Calculated properties

1. PtPd₂CaB in P4mm: DFT-r2SCAN mean imaginary dielectric constant ε₂ due to interband transitions at wavelengths of 800 to 2500 nm 23
2. CoTiB in Pnma: DFT-r2SCAN mean imaginary dielectric constant ε₂ due to interband transitions at wavelengths of 800 to 2500 nm 38
3. Sr12Ag6In in Im-3: DFT-r2SCAN mean imaginary dielectric constant ε₂ due to interband transitions at wavelengths of 800 to 2500 nm 35
4. Ir₃NbCa₂ in P6₃/mmc: DFT-r2SCAN mean imaginary dielectric constant ε₂ due to interband transitions at wavelengths of 800 to 2500 nm 33
5. Y2ScHfAs4 in P2/m: DFT-r2SCAN mean imaginary dielectric constant ε₂ due to interband transitions at wavelengths of 800 to 2500 nm 4.2
6. BiAl₂Au₈ in C2/m: DFT-r2SCAN mean imaginary dielectric constant ε₂ due to interband transitions at wavelengths of 800 to 2500 nm 67
7. TiHfN in C2/m: DFT-r2SCAN mean imaginary dielectric constant ε₂ due to interband transitions at wavelengths of 800 to 2500 nm 24
8. Sn₂CoSc₂ in I4₁/amd: DFT-r2SCAN mean imaginary dielectric constant ε₂ due to interband transitions at wavelengths of 800 to 2500 nm 26
9. Ag₂Cu₃Pd₆ in R3̄m: DFT-r2SCAN mean imaginary dielectric constant ε₂ due to interband transitions at wavelengths of 800 to 2500 nm 31
10. Ni₂YCaAs₂ in P3̄m1: DFT-r2SCAN mean imaginary dielectric constant ε₂ due to interband transitions at wavelengths of 800 to 2500 nm 23
11. Ca4AuGe3 in Pmm2: DFT-r2SCAN mean imaginary dielectric constant ε₂ due to interband transitions at wavelengths of 800 to 2500 nm 14
12. DyNi3Al9 in R32: DFT-r2SCAN mean imaginary dielectric constant ε₂ due to interband transitions at wavelengths of 800 to 2500 nm 18
13. LaRu3B2 in P6/mmm: DFT-r2SCAN mean imaginary dielectric constant ε₂ due to interband transitions at wavelengths of 800 to 2500 nm 42
14. NbHfGe in Pnma: DFT-r2SCAN mean imaginary dielectric constant ε₂ due to interband transitions at wavelengths of 800 to 2500 nm 37
15. Ta6W5Rh in Immm: DFT-r2SCAN mean imaginary dielectric constant ε₂ due to interband transitions at wavelengths of 800 to 2500 nm 51
16. Ca3PtN in Pnma: DFT-r2SCAN mean imaginary dielectric constant ε₂ due to interband transitions at wavelengths of 800 to 2500 nm 8.7
17. Mn₃Er₂Si₅ in P4/mnc: DFT-r2SCAN mean imaginary dielectric constant ε₂ due to interband transitions at wavelengths of 800 to 2500 nm 31
18. Zn₅Mn₄ in I4/mmm: DFT-r2SCAN mean imaginary dielectric constant ε₂ due to interband transitions at wavelengths of 800 to 2500 nm 33
19. AlTa₅Si₂ in I4/mcm: DFT-r2SCAN mean imaginary dielectric constant ε₂ due to interband transitions at wavelengths of 800 to 2500 nm 42
20. FeCoP in P-62m: DFT-r2SCAN mean imaginary dielectric constant ε₂ due to interband transitions at wavelengths of 800 to 2500 nm 32
21. NbTaC in Pnma: DFT-r2SCAN mean imaginary dielectric constant ε₂ due to interband transitions at wavelengths of 800 to 2500 nm 38
22. ZnAu₅Mg in P4/mmm: DFT-r2SCAN mean imaginary dielectric constant ε₂ due to interband transitions at wavelengths of 800 to 2500 nm 39
23. Pt₆Pd₂Ca₂P in Amm2: DFT-r2SCAN mean imaginary dielectric constant ε₂ due to interband transitions at wavelengths of 800 to 2500 nm 44
24. InZnAu₄Cu₂ in R3̄m: DFT-r2SCAN mean imaginary dielectric constant ε₂ due to interband transitions at wavelengths of 800 to 2500 nm 19
25. Bi₅O₂S₅ in C2/m: DFT-r2SCAN mean imaginary dielectric constant ε₂ due to interband transitions at wavelengths of 800 to 2500 nm 7.2
26. Pd3Ag2Zn in Cmmm: DFT-r2SCAN mean imaginary dielectric constant ε₂ due to interband transitions at wavelengths of 800 to 2500 nm 22
27. ZrMo in Imma: DFT-r2SCAN mean imaginary dielectric constant ε₂ due to interband transitions at wavelengths of 800 to 2500 nm 40
28. RhCrO₄ in Cmmm: r²SCAN+U mean imaginary dielectric constant ε₂ due to interband transitions at wavelengths of 800 to 2500 nm 13
29. CuLaP₂ in P4/nmm: DFT-r2SCAN mean imaginary dielectric constant ε₂ due to interband transitions at wavelengths of 800 to 2500 nm 14
30. Pt₄PdSb₂ in P4/mmm: DFT-r2SCAN mean imaginary dielectric constant ε₂ due to interband transitions at wavelengths of 800 to 2500 nm 33
31. Sn₂Au₂Sr in I4/mmm: DFT-r2SCAN mean imaginary dielectric constant ε₂ due to interband transitions at wavelengths of 800 to 2500 nm 15
32. TaTiSi in Fddd: DFT-r2SCAN mean imaginary dielectric constant ε₂ due to interband transitions at wavelengths of 800 to 2500 nm 31